Task: estimate the r2SCAN+rVV10 result for the reaction RuO4 → RuO3* + O* at a full inhibitor layer of octylphosphonic acid (bound by OctPO3H2 → PC8H18O3* + ½ H2; 5.0 per nm²) on clean TiN (100) facet (1.78 nm² cell) (remark: its electronic state is in doubt; other bonds change too).
Answer: atoms-in-molecules (AIM) charge of the reacting Ti atom at the transition state 1.93 e, atoms-in-molecules (AIM) charge of the reacting Ru atom at the transition state 1.19 e and atoms-in-molecules (AIM) charge of the reacting O atom at the transition state -1.19 e